* monoclinic (P21/c) ZrO2 with Ti on 12.5% of the cation sites, clamped to the polar phase's (111) plane at +2% biaxial strain, in its own lowest orientation, one quasi-random Zr28Ti4O64 cell: DFT-PBEsol (remark: not checked against measurements; the polar phase is strongly distorted) energy relative to the polar Pca21 film -17.8 meV per formula unit
* ferroelectric orthorhombic hafnium(IV) oxide, Ag interstitial (Ag_{i}): DD-RSH-CAM (remark: this charge state isn't settled) distance from the Ag atom to its nearest neighbour, O (charge -5) 2.20 Å
* zircon-type hafnium(IV) silicate, N-on-O substitution (NO): DFT-HSE06 distance from the N atom to its nearest neighbour, Si (charge -1) 1.64 Å, displacement of the N atom from the lattice site (charge -1) 0.05 Å
* N-doped Σ3(110) twist grain boundary in bcc tungsten, one solute atom per 0.85 nm²: DFT-r2SCAN (remark: not checked against measurements) free-surface segregation energy from an interstitial site in bulk W (negative if bound) (solute at its most stable site on either fracture surface) -3.49 eV
* Cl⁻ attack on an In(OH)2(H2O)-OIn(OH)2(H2O) cluster representing In2O3 with In–O bond rupture in aqueous medium, 3 further explicit waters, etchant at 1 mol/L, a path on which the metal first binds the new group: LC-ωPBE-D3(BJ)/SMD//B3LYP-D4 (remark: this method missed its lab check; the metal has fewer neighbors than in many solids, so may react far more easily than its film; the metal may hold too few waters; ωB97M-V's barriers on metals are below measured ones; forms with a further bridge, which can be much lower, were left out) Gibbs energy barrier at 25 °C (largest rise from the reactants or any minimum reached first) 41.2 kJ/mol, log10 of the Eyring rate per bond in s⁻¹ (25 °C, 1 mol/L of etchant) 5.6
* reaction ScCp3* → Sc(cyclo[CCHCHCHCH])Cp2* + H* on Al/Sc-terminated Al3Sc(111) precovered with 6.9 H per nm², 2.03 nm² cell: optB88-vdW//rev-vdW-DF2 (remark: the same calculation in rev-vdW-DF2 missed its lab check on clean surfaces' barriers; the surface itself rearranges; the search may have missed a lower arrangement of the layer; any barrier to entering the layer is left out; only an estimate, as no saddle converged) energy of the transition state relative to the gas-phase reactant -0.50 eV
* Au(111) (clean surface), ordered monolayer of the phosphonic acid C11H26NO3P (R-PO(OH)2 → RPO3H* + ½ H2, R = 11-aminoundecyl), 3.92 molecules per nm², 2 per cell: optB88-vdW on rev-vdW-DF2 geometries (remark: this kind of calculation missed its lab check; such changes were mostly too negative; noisy by about 0.05 eV; without the herringbone reconstruction) change in work function on coating -1.75 eV
* pristine (001) facet of C54-type TiSi2, surface Ti atom (bonded to 8 Si, and to Cl and W of the adsorbate; level with the adsorbate-free surface's top heavy atom; one of 2 alike) beside intact adsorbed WCl5, coverage 0.64 per nm²: r2SCAN on r2SCAN+rVV10 geometries (remark: the thin slab distorts; the surface is metastable, as it has a lower form; at best metastable, as a reacted form is lower) Bader charge of Ti (ground state) 1.36 e, Bader charge of Ti (with the core hole, counting its charge) 0.96 e, local spin moment of Ti (ground state) -0.06 μB, local spin moment of Ti (with the core hole) -1.93 μB
* gas-phase dissociative ionization e⁻ + SnMe2(NMe2) → SnMe2⁺ + NMe2 + 2 e⁻: CCSD(T)//ωB97X-D3(BJ) (remark: not checked against measurements) thermochemical threshold energy at 0 K 9.39 eV
* reaction Al(CH3CH(CH2)CH3)3* → Al(CH3CH(CH2)CH3)2* + CH3CH(CH2)CH3* on Al-terminated RuAl(100) precovered with 1.9 CH3CH(CH2)CH3 per nm², 1.61 nm² cell: rev-vdW-DF2 (remark: this method missed its lab check on clean surfaces' barriers; any barrier to entering the layer is left out) energy of the transition state relative to the gas-phase reactant -0.88 eV
* Si–H bond cleavage in the silicon cluster model SiH(SiH3)F-H by OH⁻ in aqueous solution, 3 further explicit waters, etchant at 1 mol/L, associative path: ωB97M-V/SMD//B3LYP-D4 (remark: this method missed its lab check; no saddle was found, so a constrained structure stands in for it) Gibbs energy of the first transition state relative to the separated reactants (Si-O forms and H transfer, 25 °C) 29.1 kJ/mol, Gibbs energy of the second transition state relative to the separated reactants (Si-H breaks, 25 °C) 19.9 kJ/mol
* organosilicate glass (SiCOH) with CH3/Si = 1/3 (Si30C10O55H30 model), reaction Si-O + H2S → Si-SH + H-O of one molecule with one Si-O bond, at one 1.63 Å bond picked for a low transition state, with the attacked Si bonded to 4 O, and the leaving O to 2 Si at an angle of 126° to the bond: transition-state theory on r2SCAN+rVV10 (remark: not checked against measurements; the glass is a bond-switching model; no tunnelling or back reaction) log10 of the prefactor in s⁻¹ (including the zero-point term, 25 °C) 11.9, log10 of the rate constant in s⁻¹ (once the molecule is beside the bond, 400 °C) -1.2, log10 of the rate per bond in s⁻¹ (in equilibrium with the gas at 1 bar, 400 °C) -4.3, log10 of the prefactor in s⁻¹ (including the zero-point term, 400 °C) 11.3, log10 of the rate constant in s⁻¹ (once the molecule is beside the bond, 900 °C) 3.9, log10 of the rate per bond in s⁻¹ (in equilibrium with the gas at 1 bar, 900 °C) -0.1
* β-Si3N4(0001) surface with 6.0 NH2 and 6.0 NH groups per nm², etch step (*N)SiF3 + HF(g) → *NH + SiF4(g) (HF breaking the last Si-N back bond; once the site has reacted with 2 HF; the site also has a dative bond), 1.50 nm² cell: r2SCAN+rVV10 (remark: not checked against measurements; other bonds change too; the by-product is still bonded; the reference surface relaxed to a lower form) reaction energy (from the separated reactants to the adsorbed products, before desorption) -1.43 eV, desorption energy of the gaseous product 0.83 eV
* one H2O molecule on free-standing graphene with a four-atom hole (one C and its three neighbours): HSE06-D3(BJ) on r2SCAN+rVV10 geometries (remark: r2SCAN+rVV10 missed its lab check on the few such cases measured) adsorption energy (in its physisorption well, negative if bound) -0.158 eV
* CH3CH(CH3)OH* → CH3C(CH3)OH* + H* step on rhodium(111) carrying 2.5 preadsorbed N,N'-dimethylacetamidinate (Me-amd) ligands per nm², 1.57 nm² cell, Me-amd: N,N'-dimethylacetamidinate: rev-vdW-DF2 (remark: this method missed its lab check on clean surfaces' barriers; it binds differently on the clean surface; the clean surface's cell may differ in width) energy of the transition state less that on the clean surface, both relative to the gas 0.28 eV
* protonolysis reaction MoO(CH3O)2Cl2(g) + CH3OH(g) → MoO(CH3O)3Cl(g) + HCl(g): ωB97M-V//ωB97X-D3(BJ) Eckart tunneling factor at the highest transition state (100 °C) 1, Eckart tunneling factor at the highest transition state (200 °C) 1, Eckart tunneling factor at the highest transition state (300 °C) 1, Eckart tunneling factor at the highest transition state (400 °C) 1
* the reactant complex of the gas-phase protolysis Cu(dmap)2 + CH3CH(CH3)OH → Cu(CH3CH(CH3)O)(dmap) + Hdmap, doublet; Hdmap: 1-dimethylamino-2-propanol, dmap: 1-dimethylamino-2-propoxide: ωB97X-D3(BJ) entropy at 298 K and 1 bar relative to the separated reactants -179.3 J/(mol K), total Hirshfeld charge on the first reactant's atoms 0.11 e, net spin population on the first reactant's atoms 1.00
* α-cristobalite SiO2(101) surface with 4.9 single silanol groups per nm², band of the symmetric C-H stretch of CH3 bonded to C (2 modes per cell) at the reacting site after the step O-H* + Hf(MeCp)2Me(OMe) → O-Hf(MeCp)2Me* + MeOH, 1.6 nm² cell: DFT-PBEsol (remark: not checked against measurements; the product may have lower forms; rough, from few k-points) infrared intensity (per cell, summed over both in-plane directions) 33 km/mol
* interstitial H in a non-crystalline In-Ga-Zn mixed oxide (In:Ga:Zn = 1:3:6 by moles of metal), 154-atom sample no. 3: HSE06 + transition-state theory with r2SCAN prefactors (remark: a learned potential made the glass; the activation energy is too high, to judge by measurements) log10 of the defect's diffusivity in cm²/s (at 300 °C, Fermi level at the conduction band minimum, with trapping at charge -1) -11.8
* amorphous gallium-zinc oxide (5:1 Ga:Zn), Ga atom (bonded to 4 O; 3.41 Å from the defect) at an O vacancy with one H 2.9 Å away (charge -1; as H on metal; the missing O was bonded to 3 Ga; the metals nearest to the vacant site are Ga at 1.5 Å, Ga at 1.6 Å, Ga at 2.1 Å, Ga at 3.1 Å and Ga at 3.5 Å): LAK on r2SCAN geometries (remark: such values missed their lab check; a learned potential made the glass; metals trap two of the electrons; the sign means little, as η is near 1) quadrupole coupling C_Q of ⁷¹Ga 19.7 MHz
* SiH3Cl* dissociation into SiH3* and Cl* on Si-terminated Mo3Si(110) with 5.9 preadsorbed I atoms per nm², 1.35 nm² cell: optB88-vdW//rev-vdW-DF2 (remark: the same calculation in rev-vdW-DF2 missed its lab check on clean surfaces' barriers; it binds differently on the clean surface) energy of the transition state less that on the clean surface, both relative to the gas 2.39 eV
* vapor-phase conversion of RuCl4 and CH3 into RuCl3 and CH3Cl by an abstraction mechanism: ωB97X-D3(BJ) (remark: a ground state's spin is unsure) activation entropy at 298 K and 1 bar (from separated reactants, quartet path) -130.3 J/(mol K), zero-point contribution to the activation enthalpy (from separated reactants, quartet path) 17.3 kJ/mol
* diamond cubic Si (Fd-3m), Au on Si's site next to Sn on Si's site, net spin 2 μB at charge +1 and 1 μB at charge 0: r2SCAN + one-dimensional multiphonon theory with HSE06 coupling (remark: the spin is unsure; a lower electronic state was found; from an extrapolated curve; such values missed their lab check badly, and real capture can be far faster) direct multiphonon capture cross-section at 300 K (hole capture at charge 0) 2.4e-14 cm²
* 1.5×10²¹ cm⁻³ Pb-doped Si3Ge (P-4m2 host, Ge-site dopant fraction 12.5%), ordered alloy, periodic array of neutral dopants, at the undoped r2SCAN lattice, no spin-orbit coupling: LAK on r2SCAN geometries (remark: not checked against measurements) band velocity relative to the undoped band's (corrected for the array's band folding, conduction band, at the level that one electron per dopant would reach) 1.02, spectral weight kept by the unfolded band (conduction band, at the level that one electron per dopant would reach) 97 %, share of the band on Pb (conduction band, at the level that one electron per dopant would reach) 5.7 %, share of the band on the replaced atom before doping (conduction band, at the level that one electron per dopant would reach) 4.4 %